Simulation summary

crystal & space group & system & theory & remark & γ$_{surf}$ [J m⁻²] \\
\hline
Ag$_{5}$PdSn$_{2}$ & No. 156 & (11$\bar{2}$0) surface, slab thickness = 7.7 Å & DFT (LDA) & doubtful: it includes the strain energy of another functional's geometry & 0.97 \\
ordered Sr$_{0.7}$Ca$_{0.3}$ & No. 2 & (001) surface, slab thickness = 10.2 Å & hybrid DFT (HSE06) & doubtful: it includes the strain energy of another functional's geometry & 0.45 \\
AlNiTh & No. 189 & (10$\bar{1}$0) surface, slab thickness = 6.0 Å & DFT-PBEsol & - & 1.71 \\
PtS$_{2}$ & No. 227 & (001) surface, slab thickness = 10.0 Å & DFT-PBEsol & - & 0.91 \\
O$_{2}$Te & No. 43 & (010) surface, slab thickness = 7.9 Å & DFT (r2SCAN) & - & 0.49 \\
RbCaCl3 & R3c & (11-20) surface, 7.5 Å film & PBEsol+D3 & doubtful: it includes the strain energy of another functional's geometry & 0.44 \\
Mg$_{4}$ScSe$_{5}$ & No. 139 & (110) surface, slab thickness = 10.8 Å & PET-OMat-S (machine-learned potential) & - & 0.29 \\
anticotunnite Li$_{2}$O & - & (001) surface, slab thickness = 5.8 Å & PET-OMAD-S (machine-learned potential) & - & 0.57 \\
Co$_{2}$Cu$_{5}$ & No. 139 & (101) surface, slab thickness = 10.0 Å & vdW-DF-cx & doubtful: it includes the strain energy of another functional's geometry & 2.63 \\
ScSbTe & I4/mmm & (100) surface, 10.3 Å film & DFT (r2SCAN) & - & 0.65 \\
RuV$_{2}$ & No. 164 & (10$\bar{1}$1) surface, slab thickness = 10.7 Å & hybrid DFT (HSE06) & doubtful: it includes the strain energy of another functional's geometry & 3.22 \\
Ga$_{2}$MnNi$_{3}$ & No. 164 & (10$\bar{1}$0) surface, slab thickness = 7.0 Å & DFT (LDA) & doubtful: it includes the strain energy of another functional's geometry & 2.12 \\